Computed values

According to HSE, ordered Sn0.125Si0.875 (space group P-43m) (+1% biaxial strain in (001), no Poisson relaxation) has a theoretical minimum direct band gap of 0.759 eV. According to r²SCAN+D3(BJ), wurtzite germanium carbide (space group P63mc) (under 3 GPa pressure) has a theoretical minimum direct band gap of 3.489 eV. According to PBE0, diamond cubic Si (space group Fd-3m) has a theoretical minimum direct band gap of 4.080 eV. Experiment gives it a smallest direct gap of 3.37 eV (0 K, at Gamma point). At the HSE06@PBE level, LiNbO3 (lithium niobate) (space group C2/m) shows a theoretical minimum direct band gap of 5.722 eV. Measurements on LiNbO3 (R3c) find a smallest direct gap of 3.9 eV (single crystal, 298 K, direct transition).